crystal & symmetry & case & theory & remark & result & experiment \\
\hline
chalcopyrite zinc germanium arsenide & - & - & DFT-r2SCAN & - & unit-cell parameter a 5.674 Å; c-axis length 11.21 Å & a = 5.672, c = 11.153 Å (chalcopyrite, 298 K) \\
ordered Al0.125Ga0.875Te0.25Se0.25S0.5 & - & two-dimensional (2D) nanosheet & DFT-r2SCAN & doubtful & EA 3.63 eV & - \\
ordered AlP0.6As0.4(010) & Imm2 & 9.8 Å film & RPBE & - & EA 4.55 eV & - \\
hexagonal zinc selenide(10-10) & - & 7.0 Å film & DFT-PBE & - & EA 3.89 eV & ZnSe (F-43m): electron affinity 3.9 eV \\
titanium molybdenum nitride Ti3MoN2 & Imm2 & (100)-oriented surface, 6.2 Å film & DFT-r2SCAN & - & density of states N(E) averaged over approximately EF ± 0.2 eV 0.712 states/eV per atom & - \\
Si5C3Ge2 & Cm & neutral Ge interstitial, 30-atom cell, from the pure elements & PET-OMat-S (machine-learned potential) & - & energy of formation 5.03 eV & - \\
cadmium metastannate(001) & C2/m & 7.2 Å film & DFT-PBE & - & surface formation energy 0.81 J m-2 & - \\
MoGeSi(100) & I4mm & 8.2 Å film & DFT-PBE & - & surface formation energy 2.21 J m-2 & - \\
Cr3Si-type Mo3Al & - & neutral aluminum vacancy, 32-atom cell, Mo-rich & DFT-PBEsol & - & energy of formation 2.90 eV & - \\
Ge2N2O(010) & Cmc2_1 & 5.8 Å film & HSE06@PBE & - & ionization potential 7.28 eV & - \\
ordered In0.5Ga0.5AlO3 & R3 & - & DFT-PBEsol & - & electron effective mass m* 0.29 m_e & - \\
TiZrCN & P4mm & V substituting for Zr (next to 5 C and 1 N), 25% V & revTPSS & - & density of states N(E) averaged over approximately EF ± 0.4 eV 0.324 states/eV per atom & - \\